- VPdS2 in P-6m2, neutral S-on-Pd antisite, 36-atom cell, from the pure elements: DFT-r2SCAN E_form 0.79 eV
- TiNbC in R3m, point defect Ti(i) (q = 0), 24-atom cell, from the pure elements: mBEEF (remark: doubtful: it includes the strain energy of another functional's geometry) E_form 4.54 eV
- Sr6RhGa2 in P31m, point defect Va(Sr) (q = 0) (12-fold site), 27-atom cell, from the pure elements: optB88-vdW (remark: doubtful: it includes the strain energy of another functional's geometry) E_form 1.30 eV
- Sc2ZrS3 in P6_3/mmc, point defect Va(S) (q = 0) (next to 6 Sc), 36-atom cell, from the pure elements: DFT-r2SCAN E_form 4.18 eV
- GaAl3As2Sb2 in P-4m2, point defect Ga(i) (q = 0), 32-atom cell, from the pure elements: r²SCAN+SOC (remark: doubtful: it includes the strain energy of another functional's geometry) E_form 2.53 eV
- IrBiSb in P-1, neutral Sb-on-Bi antisite, 36-atom cell, from the pure elements: DFT-HSE06 E_form -0.49 eV
- BeV2O6 in C2, neutral native vanadium interstitial, 36-atom cell, from the pure elements: DFT-r2SCAN E_form -3.11 eV
- Ti6VSb2 in P-62m, neutral vanadium on the antimony site, 27-atom cell, from the pure elements: r²SCAN+SOC (remark: doubtful: it includes the strain energy of another functional's geometry) E_form 2.63 eV
- V2Mo in Fd-3m, point defect Va(Mo) (q = 0), 24-atom cell, Mo-rich: rSCAN (remark: doubtful: it includes the strain energy of another functional's geometry) E_form 5.41 eV
- Y3Ni8Ag in Cm, neutral Ni vacancy (site 3 of 4), 36-atom cell, from the pure elements: BEEF-vdW (remark: doubtful: it includes the strain energy of another functional's geometry) E_form 1.70 eV
- Sr3Ti2SnO9 in P-3m1, point defect Va(Sr) (q = 0) (site 2 of 2), 30-atom cell, from the pure elements: DFT-r2SCAN E_form 9.67 eV
- Pt3Cu in C2/m, point defect Va(Pt) (q = 0) (next to 12 Pt), 36-atom cell, Pt-rich: DFT-r2SCAN E_form 0.79 eV
- ordered Mg0.5Cd0.5Te in C2/m, point defect Cd(Te) (q = 0) (next to 4 Cd and 2 Mg), 48-atom cell, from the pure elements: r²SCAN+SOC (remark: doubtful: it includes the strain energy of another functional's geometry) E_form 1.45 eV
- LiMgCl2Br in P2_1/m, point defect Va(Li) (q = 0), 30-atom cell, from the pure elements: SCAN+rVV10 (remark: doubtful: it includes the strain energy of another functional's geometry) E_form 4.97 eV
- Zr3S4Te2 in P3m1, point defect Va(Zr) (q = 0) (site 2 of 3), 36-atom cell, from the pure elements: DFT-r2SCAN (remark: doubtful: it includes the strain energy of another functional's geometry) E_form 5.20 eV
- RaGa2SiSe6 in P1, neutral Ga vacancy (site 1 of 2), 30-atom cell, from the pure elements: DFT-PBEsol E_form 3.14 eV
- MgZn7S4Se4 in P3m1, point defect Va(S) (q = 0) (site 1 of 4), 48-atom cell, from the pure elements: r²SCAN+D3(BJ) (remark: doubtful: it includes the strain energy of another functional's geometry) E_form 4.50 eV
- silicon phosphide (SiP) in P-3m1, point defect Va(Si) (q = 0), 36-atom cell, P-rich: HSE06+D3(BJ) (remark: doubtful: it includes the strain energy of another functional's geometry) E_form 3.10 eV
- ordered La7In0.5Al0.5 in P4/mmm, point defect O(i) (q = 0), 32-atom cell, from the pure elements: DFT-HSE06 (remark: doubtful: it includes the strain energy of another functional's geometry) E_form -5.44 eV
- LaMnNP in P4/nmm, point defect Va(La) (q = 0), 32-atom cell, from the pure elements: SevenNet-l3i5 (machine-learned potential) E_form 1.85 eV
- Sr2Zn3Al4Si in P-4m2, point defect H(i) (q = 0), 30-atom cell, from the pure elements: r²SCAN+D3(BJ)-ATM E_form 0.23 eV
- Rh8Pd in I4/mmm, point defect B(i) (q = 0), 27-atom cell, Rh-rich: DFT-r2SCAN E_form -0.17 eV
- HfSi2O6 in C2/c, neutral O vacancy (site 1 of 3), 36-atom cell, from the pure elements: DFT (LDA) (remark: doubtful: it includes the strain energy of another functional's geometry) E_form 6.89 eV
- Hf3CN2 in P4/mmm, point defect Va(N) (q = 0) (site 1 of 3), 48-atom cell, from the pure elements: DFT-r2SCAN (remark: doubtful) E_form 3.82 eV
- Mg4Au2Sn in R-3m, point defect Mg(Au) (q = 0), 28-atom cell, from the pure elements: DFT-r2SCAN E_form 1.64 eV
- La8Sb5Te in I-4, point defect Va(Sb) (q = 0) (site 1 of 2), 28-atom cell, from the pure elements: DFT (LDA) (remark: doubtful: it includes the strain energy of another functional's geometry) E_form 4.05 eV
- ScAuIn5 in P4/mmm, point defect Sc(In) (q = 0) (12-fold site), 28-atom cell, from the pure elements: MACE-MPA-0 (machine-learned potential) (remark: doubtful: it relaxed to a cell whose proportions differ from the given one's by over 8%) E_form -0.82 eV
- CdHg3Zn3Te7 in R3m, point defect Hg(Zn) (q = 0) (site 3 of 3), 42-atom cell, from the pure elements: r²SCAN+D3(BJ) E_form 0.62 eV
- Ta4Ru5Zn in P4/mmm, point defect Va(Zn) (q = 0), 40-atom cell, from the pure elements: r²SCAN+SOC (remark: doubtful: it includes the strain energy of another functional's geometry) E_form 1.88 eV
- Ba4MgIn in P4/mmm, neutral Ba vacancy (4-fold site), 24-atom cell, from the pure elements: WC (remark: doubtful: it includes the strain energy of another functional's geometry) E_form 2.13 eV
- HfNbTi3C5 in R3m, point defect H(i) (q = 0), 40-atom cell, from the pure elements: DFT-PBEsol E_form 0.68 eV
- Co5Ni2Al7 in P-1, point defect Al(Co) (q = 0) (site 1 of 3), 28-atom cell, from the pure elements: DFT-r2SCAN E_form 1.37 eV